First-principles data

| Compound | Symmetry | System | Functional | Remark | Common logarithm of the vacancy content per matrix atom that puts half of the P in P–vacancy complexes at 100 °C | Common logarithm of the vacancy content per matrix atom that puts half of the P in P–vacancy complexes at 400 °C | Common logarithm of the vacancy content per matrix atom that puts half of the P in P–vacancy complexes at 800 °C |
|---|---|---|---|---|---|---|---|
| Ta | Im-3m | P trapped at a vacancy | RPBE on rescaled r2SCAN geometries | not checked against measurements | -48.8 | -27.4 | -17.6 |